Calculated properties

We ran r²SCAN+U on interstitial Mg in BaDyFe4O7 [P1] (remark: with the framework broken) and found that its binding energy of one added Mg atom is 0.36 eV.

We ran DFT (r2SCAN) on interstitial Mg in Sr2Fe2OSe2F2 [I4/mmm] (remark: with one Fe atom pushed out of its site, with the framework broken) and found that its binding energy of one added Mg atom is -0.28 eV.

We ran DFT (r2SCAN) on the Mg(i) defect in beta-ZrSi [Cmcm, No. 63] and found that its binding energy of one added Mg atom is -5.94 eV, its voltage for one added Mg atom is -2.97 V, its volume that one added Mg atom takes up is 21.3 Å³ and its change of the cell's net moment with one Mg atom added is 0.00 μB.

We ran DFT (r2SCAN) on the Mg(i) defect in AlB2-type ZrB2 (remark: with one B atom pushed out of its site, with the framework broken) and found that its binding energy of one added Mg atom is -10.07 eV.